According to SCAN0, tetragonal cesium silver bromide (Cs3Ag2Br) [P4/mmm] has a computed minimum direct energy gap of 2.115 eV.
Experiment gives unstrained AlAs (zincblende, F-43m) a smallest direct gap of 3.14 eV (300 K, transmission). According to evGW0@r²SCAN, zinc-blende AlAs [F-43m] (+1.5% biaxial strain in the (110) plane) has a computed minimum direct energy gap of 2.988 eV.
In the lab, unstrained ZnGeP2 (chalcopyrite, I-42d) shows a smallest direct gap of 2.37 eV (300 K, A transition, pseudodirect material). According to LDA (VWN), chalcopyrite-type ZnGeP2 (+1% equibiaxial strain in (110)) has a computed minimum direct energy gap of 1.121 eV.
At the r²SCAN+D3(BJ) level, monoclinic InHOSe [P21/m] shows a computed minimum direct energy gap of 1.309 eV.
According to B3LYP, tetragonal ordered In0.5Al0.5P0.75As0.25 [P-4m2] has a computed minimum direct energy gap of 2.401 eV.
At the HISS level, orthorhombic Ag2CdSnSe2Te2 [Fmm2] shows a computed minimum direct energy gap of 0.661 eV.
At the B1WC level, cubic mercury indium chloride (HgInCl) [F-43m] shows a computed minimum direct energy gap of 2.630 eV.
At the HISS level, tetragonal ordered Mg0.5Zn0.5GeAs2 [I-4] shows a computed minimum direct energy gap of 1.610 eV and a direction-averaged hole mass mh (harmonic mean) of 0.191 mₑ.
According to HSE, monoclinic ordered K1.5Rb0.5AgSb [Pm] has a computed minimum direct energy gap of 1.896 eV.
At the HSE level, rhombohedral ordered Zn0.2Cd0.8S0.4Se0.6 [R3m] shows a computed minimum direct energy gap of 1.543 eV.
At the rSCAN level, tetragonal ordered PtS0.5Se0.5 [P-4m2] shows a computed minimum direct energy gap of 0.448 eV.
At the DD-RSH-CAM level, tetragonal CdCN2 [I-42d] shows a computed minimum direct energy gap of 5.533 eV.